Calculated properties

r²SCAN+D3(BJ)-ATM+SOC run on (10-10) hexagonal La3AuGa3Ge2 surface (P-62m), 12.6 Å thick film finished: workfunction = 2.6 eV
HSE06 run on Zr6NO2 (Pnnm), (001) surface, 9.7 Å film finished: workfunction = 2.8 eV